Calculations on a freestanding HfO₂ membrane with (110) faces and 8 cation layers, derived from the monoclinic P21/c polymorph (with 2 H2O taken up on each face per 38 Å² cell) with LDA on r2SCAN+rVV10 geometries (remark: the same calculation in r2SCAN+rVV10 missed its lab check) yield a surface energy γ (mean of both faces, relative to the crystal and free H2O at 0 K) of 0.0 J m-2 and an adsorption energy per H₂O relative to the bare film (negative if favorable) of -1.986 eV.

Calculations on a free-standing (111) film of 3 cation layers cut from polar orthorhombic (Pca21) Hf0.5Zr0.5O2 (polar axis c, Hf and Zr in alternate planes, with 1 × (OH⁻ added on the positive face and H⁺ added on the negative face) per 45 Å² cell) with r2SCAN+rVV10 (remark: not checked against measurements) yield a surface energy γ (mean of both faces, relative to the crystal and free H2O at 0 K) of 1.2 J m-2, a formation energy relative to monoclinic P21/c bulk and gas-phase H₂O at 0 K of 617.0 meV per cation, a bulk energy of the parent phase with respect to monoclinic P21/c bulk of 38.7 meV per cation and a reaction energy relative to the bare film per pair of charges added to the surfaces, with uptake of H₂O (negative if favorable) of -2.086 eV.